PBEsol on HSE06 geometries predicts that a zinc substitutional on aluminum complexed with a beryllium substitutional on aluminum in AlN (charge -1, spin 1/2, about Cs symmetry, nucleus: N with 1 Be at 1.84 Å and 3 Al at 1.87 Å, 2.78 Å from the atom with the most spin) has an isotropic part of the nitrogen-14 hyperfine tensor of 8.79 MHz, a ¹⁴N anisotropic hyperfine constant b (A∥ = a + 2b) of 5.54 MHz, an e²Qq/h (¹⁴N) of 0.95 MHz and a Voronoi atomic spin population ρ of 0.111 electrons.
r²SCAN on HSE06 geometries predicts that Fe on Ga's site next to interstitial N in wurtzite GaN (space group P63mc) (charge 0, spin 2, about Cs symmetry, nucleus: N with 1 N at 1.31 Å, 1 Fe at 1.77 Å and 1 Ga at 1.86 Å, part of the defect, 1.77 Å from the atom with the most spin) (remark: in a test radical the isotropic part was over 25% off the all-electron value) has an isotropic part of the nitrogen-14 hyperfine tensor of 4.10 MHz and a ¹⁴N anisotropic hyperfine constant b (A∥ = a + 2b) of 4.88 MHz.